Computed values

The reaction Ru(EtCp)2 → C14H17Ru* + H* (by C-H scission; Ru(EtCp)2 = bis(ethylcyclopentadienyl)ruthenium) at a full inhibitor layer of butanethiol (bound by BuSH → C4H9S* + ½ H2; 5.9 per nm²) on bare Cu(100) (1.01 nm² cell, gas at 10 Pa) was studied in transition-state theory on optB88-vdW//r2SCAN+rVV10 (remark: not checked against measurements; a surface atom is drawn up, over an unknown barrier; crowded by its periodic images; from a constrained structure, not a true saddle; its electronic state is in doubt; with estimated vibrations), where its Arrhenius parameter E$_a$ for the rate constant from the adsorbed state at 250 °C equals 4.11 eV and its log10 k$_{fwd}$ (k$_{fwd}$ in s⁻¹, adsorbed reactant) at 250 °C equals -25.9.
The reaction O-H* + RuCpEt(CO)2 → O-RuEt(CO)2* + CpH (RuCpEt(CO)2 = dicarbonyl(cyclopentadienyl)(ethyl)ruthenium) at a full inhibitor layer of acetic acid (bound by AcOH + OH* → C2H3O2* + H2O; 3.4 per nm²), less one molecule per cell, on amorphous SiO$_2$ with 4.1×10¹⁴ OH/cm² (1.45 nm² slab cell, gas phase at 10 Pa) was studied in transition-state theory on optB88-vdW//r2SCAN+rVV10 (remark: not checked against measurements; one patch of a glass that a learned potential made; the slab has a lower form; with estimated vibrations), where its Arrhenius parameter E$_a$ for the rate constant from the adsorbed state at 250 °C equals 1.24 eV, its log10 k$_{fwd}$ (k$_{fwd}$ in s⁻¹, adsorbed reactant) at 250 °C equals 0.3, its log10(k_−1/s⁻¹) for the reverse step at 250 °C equals 6.9, its k$_B$ T² d ln k$_{des}$/dT for the gaseous product at 250 °C equals 0.96 eV, its log10[k$_{des}$(product) (s⁻¹)] at 250 °C equals 7.4 and its log10 of the reaction probability at 250 °C equals -10.0.
Within transition-state theory on rev-vdW-DF2//r2SCAN+rVV10, the reaction C6H9* + H2 → BuCCH + H* at a full inhibitor layer of 1-hexyne (bound by BuCCH → C6H9* + ½ H2; 5.6 per nm²) on bare TiN(100) (1.78 nm² cell, gas at 10 Pa) (remark: r2SCAN+rVV10 missed its lab check on layers' densities and losses; may be too slow, as its settled product isn't used) is found to have an Arrhenius parameter E$_a$ for the rate constant from the adsorbed state at 250 °C of 0.54 eV, a log10 k$_{fwd}$ (k$_{fwd}$ in s⁻¹, adsorbed reactant) at 250 °C of 6.9, a log10(k_−1/s⁻¹) for the reverse step at 250 °C of 12.0, a k$_B$ T² d ln k$_{des}$/dT for the gaseous product at 250 °C of 1.14 eV, a log10[k$_{des}$(product) (s⁻¹)] at 250 °C of 7.4 and a log10 of the reaction probability at 250 °C of -10.7.
The reaction HfCp(NMe2)3 → Hf(C5H5)(NMe2)2* + NMe2* (HfCp(NMe2)3 = (cyclopentadienyl)tris(dimethylamido)hafnium) on bare amorphous HfO2 (1.19 nm² cell, gas at 10 Pa) was studied in transition-state theory on rev-vdW-DF2//r2SCAN+rVV10 (remark: this method missed its lab check on sticking probabilities; crowded by its periodic images; one patch of a glass that a learned potential made), where its Arrhenius parameter E$_a$ for the rate constant from the adsorbed state at 250 °C equals 0.24 eV and its log10 k$_{fwd}$ (k$_{fwd}$ in s⁻¹, adsorbed reactant) at 250 °C equals 11.4.